Computed values

Calculations on the (001) surface of AmI2 in P21/c (11.4 Å film) with PBEsol+U yield a highest spin moment of any atom of 6.700 μB.
Calculations on a (110)-oriented Li₄UO₅ surface in I4/m (18.9 Å thick film) with sX-LDA yield an ionization potential of 6.78 eV.
Calculations on a neutral W vacancy (site 6 of 6) in HfTiW14 in Cmmm (32-atom cell, from the pure elements) with MACE-MPA-0 (machine-learned potential) yield a formation enthalpy of 3.24 eV.
With PET-OMat-S (machine-learned potential), we obtain for Ti substituting for Sb (next to 6 Te) in GeSb4STe6 in P-3m1 (1 in 16) (remark: doubtful: it includes the strain energy of another functional's geometry) a substitution energy of -1.32 eV.
Calculations on a neutral vacant Ta site (VTa) (14-fold site) in Ta₃Ru₄Cu in Pmmm (32-site supercell) with r²SCAN+rVV10 yield a density of states N(E) averaged over approximately EF ± 0.4 eV of 0.489 states/eV per atom.
Calculations on a Pb-on-Sc substitution (PbSc) in Sc₂ZnO₄ in Fd3̄m (1 of 8 replaced) with vdW-DF2 yield a calculated largest energy gap near the Fermi level of 1.412 eV and a calculated E_gap (HOMO-LUMO) of 0.000 eV.
Calculations on the (110) surface of MnCo5Ga4 in P4/mmm (8.0 Å film) with r2SCAN meta-GGA (remark: doubtful) yield a density of states N(E) averaged over approximately EF ± 0.2 eV of 0.491 states/eV per atom, a near-EF spin polarization of -5.90 % and a highest spin moment of any atom of 3.678 μB.
With HSE06 hybrid DFT, we obtain for Cs₄Mg₂Pb₂As₃P in Fmm2 a density of states N(E) averaged over approximately EF ± 0.4 eV of 0.166 states/eV per atom.
Calculations on HgGeSe in Pmn21 with r2SCAN meta-GGA yield a calculated band gap of 0.00 eV.
Calculations on the (100) surface of In2GaAs2Sb in I-4m2 (6.4 Å film) with r2SCAN meta-GGA yield an average nearest-neighbor distance of 2.595 Å, a slab thickness between the outermost nuclei of 5.184 Å and a closest atom–atom distance of 2.456 Å.
Calculations on a slab cut parallel to the (100) plane of Pd₄Au₄Ag (thickness: approx. 8 Å, indexing: ordered cell, substitution: Li for outermost Au) with DFT (PBEsol) yield an electron work function of 3.66 eV.
Calculations on the (11-20) surface of Be6NiZn in R-3m (9.2 Å film) with HSE06 hybrid DFT yield a calculated band gap of 0.00 eV.
With HISS+SOC, we obtain for the (101) surface of Ta5Pd in P4/mmm (12.4 Å film) a density of states N(E) averaged over approximately EF ± 0.2 eV of 0.706 states/eV per atom.
Calculations on a (110)-oriented MgRh₃In₂ surface in P4/mmm (9.0 Å thick film) with r2SCAN meta-GGA yield a density of states N(E) averaged over approximately EF ± 0.2 eV of 0.558 states/eV per atom.
With DFT-LDA, we obtain for a (110)-oriented ZnTe surface (4.3 Å thick film) a surface energy per unit area of 0.36 J m⁻². When it is measured, the surface energy is 0.56 J/m² ((110) face, fracture energy, fracture experiments).
Calculations on YCoGa₅ in P4/mmm with r2SCAN meta-GGA yield a density of states N(E) averaged over approximately EF ± 0.4 eV of 0.306 states/eV per atom.
Calculations on PdHgRh₂O₆ in Cmmm with r²SCAN+D3(BJ) yield a density of states N(E) averaged over approximately EF ± 0.4 eV of 0.623 states/eV per atom.
With r2SCAN meta-GGA, we obtain for FeCo₆Ni₅ in Immm a speed of sound (longitudinal, polycrystalline) of 5.859 km s⁻¹, an aggregate shear-wave velocity VS of 2.860 km s⁻¹ and a ΘD (elastic) of 433.3 K.
With PET-OMAD-S (machine-learned potential), we obtain for PbCd₃S₄ in Cm an arithmetic mean of the Voigt and Reuss shear moduli of 12.65 GPa, an E_VRH of 34.19 GPa, a νH of 0.352, a speed of sound (longitudinal, polycrystalline) of 3.162 km s⁻¹, an aggregate shear-wave velocity VS of 1.513 km s⁻¹ and a ΘD (elastic) of 172.6 K.
With r2SCAN meta-GGA, we obtain for a (010)-oriented W₇Ag surface in Cmmm (4.4 Å thick film) a surface energy per unit area of 2.86 J m⁻².
With r2SCAN meta-GGA, we obtain for a Cu-on-Ca substitution (CuCa) in CaSnO₃ in R3̄ (1 of 8 replaced) (remark: doubtful: the run may have ended in a false, metastable or unconverged electronic or spin state) a substitution energy of 6.66 eV.
Calculations on SnSi₂Se₆ in C2/c with r2SCAN meta-GGA yield a volume of 28.1 A^3/atom.
Calculations on Ba₂MgZn₃Al₄ in P4̄m2 with HISS yield a density of states N(E) averaged over approximately EF ± 0.4 eV of 0.418 states/eV per atom.
Calculations on Ag₉In₅ in P3m1 with SOGGA (remark: doubtful) yield a density of states N(E) averaged over approximately EF ± 0.4 eV of 0.320 states/eV per atom.
With DFT (PBEsol), we obtain for NiCuSn2 in P-3m1 a density of states N(E) averaged over approximately EF ± 0.4 eV of 0.407 states/eV per atom.
With r2SCAN meta-GGA, we obtain for Y₂HfN₃ in P3̄m1 a lattice parameter a of 3.345 Å, a lattice constant c of 8.307 Å, a volumetric mass density of 8.215 g cm⁻³, an average nearest-neighbor distance of 2.337 Å and a closest atom–atom distance of 2.285 Å.
Calculations on Ga₂SSe₂ in Cm with LAK yield a volume of 25.3 A^3/atom.
With BEEF-vdW, we obtain for the (110) surface of Hf2MnIr in P4/mmm (11.2 Å film) a net spin moment of 0.30 μB per atom.
With AM05, we obtain for neutral H in an interstitial position (Hᵢ) in TlHgInCl₆ in P312 (27-site supercell) a total spin magnetic moment of the cell of 1 μB and a highest spin moment of any atom of 0.494 μB.
Calculations on a Co-on-Al substitution (CoAl) in Cu₃AlTe₄ in P4̄3m (1 of 4 replaced) with r²SCAN+rVV10 yield a density of states N(E) averaged over approximately EF ± 0.4 eV of 0.452 states/eV per atom.
With BEEF-vdW, we obtain for a (101̄0)-oriented Y₃NiIn₂Ga₃ surface in P6̄2m (6.1 Å thick film) (remark: doubtful: it includes the strain energy of another functional's geometry) a surface energy per unit area of 0.91 J m⁻².
With DFT (PBEsol), we obtain for a (100)-oriented ordered Mg₀.₅Hg₀.₅S surface in Pna2₁ (3.5 Å thick film) an ionization potential of 5.82 eV.